Calculated properties

Calculations on Re<sub>3</sub>Se<sub>4</sub>Br (No. 14) with r2SCAN+rVV10 yield a ρ of 7.97 g/cm³, a formation energy ΔE<sub>cp</sub> relative to the most competing phases of -33 meV atom⁻¹ and an E<sub>coh</sub> per atom of 5.04 eV per atom.